* K₂IrCl₅·H₂O [Pnma]: r2SCAN elastic modulus c11 31.2 GPa, elastic modulus c12 13.3 GPa, elastic modulus c13 11.2 GPa, elastic modulus c22 28.3 GPa, elastic modulus c23 16.9 GPa, elastic modulus c33 21.2 GPa
* PdCuAg [Cmcm]: r2SCAN elastic modulus c44 58.5 GPa, elastic modulus c55 48.5 GPa, elastic modulus c66 20.4 GPa
* Pd₅CuZn₆ [Cmmm]: r2SCAN elastic modulus c44 81.0 GPa, elastic modulus c55 81.6 GPa, elastic modulus c66 74.9 GPa
* Sr₃CaPd [C2/m]: r2SCAN elastic modulus c46 -0.1 GPa
* Nb₂Pt₃S₈ [Pbam]: r2SCAN elastic modulus c44 14.7 GPa, elastic modulus c55 20.1 GPa, elastic modulus c66 37.1 GPa
* NiSiAsP2 [Cm]: r2SCAN elastic modulus c44 50.7 GPa, elastic modulus c55 81.3 GPa, elastic modulus c66 43.1 GPa, elastic modulus c15 2.9 GPa, elastic modulus c25 -11.6 GPa, elastic modulus c35 3.9 GPa
* La5CuIn4 [P4/mmm]: r2SCAN elastic modulus c11 66.2 GPa, elastic modulus c12 33.5 GPa, elastic modulus c13 45.0 GPa, elastic modulus c33 67.8 GPa, elastic modulus c44 33.9 GPa, elastic modulus c66 34.6 GPa
* Mg₃ZnBi [P2₁/m]: r2SCAN elastic modulus c46 4.4 GPa
* TiNb₆Mn₂ [C2/m]: r2SCAN elastic modulus c44 47.4 GPa, elastic modulus c55 50.3 GPa, elastic modulus c66 44.0 GPa, elastic modulus c15 12.0 GPa, elastic modulus c25 7.3 GPa, elastic modulus c35 7.9 GPa
* CaSn2GeTe4 [P2/m]: r2SCAN+rVV10 elastic modulus c46 21.3 GPa
* Mo3Ni3C [Fd-3m]: r2SCAN elastic modulus c11 447 GPa, elastic modulus c12 203 GPa, elastic modulus c44 121 GPa
* La₃Zn₂Sn₂ [Immm]: r2SCAN elastic modulus c44 26.6 GPa, elastic modulus c55 33.2 GPa, elastic modulus c66 50.7 GPa
* Ag₂Ga₂Sn [C2/m]: r2SCAN elastic modulus c44 19.1 GPa, elastic modulus c55 19.2 GPa, elastic modulus c66 13.7 GPa, elastic modulus c15 -9.2 GPa, elastic modulus c25 0.6 GPa, elastic modulus c35 -9.3 GPa
* Sc₄Pt₂Zn [R3̄m]: r2SCAN elastic modulus c11 153 GPa, elastic modulus c12 96.7 GPa, elastic modulus c13 78.0 GPa, elastic modulus c33 156 GPa, elastic modulus c44 45.8 GPa, elastic modulus c14 1.0 GPa
* MnP2O7 [P-1]: r2SCAN+U elastic modulus c11 194 GPa, elastic modulus c12 45.9 GPa, elastic modulus c13 52.5 GPa, elastic modulus c22 135 GPa, elastic modulus c23 74.2 GPa, elastic modulus c33 130 GPa
* Sr2Ir2Zn [Immm]: r2SCAN elastic modulus c11 133 GPa, elastic modulus c12 94.1 GPa, elastic modulus c13 33.6 GPa, elastic modulus c22 165 GPa, elastic modulus c23 58.9 GPa, elastic modulus c33 108 GPa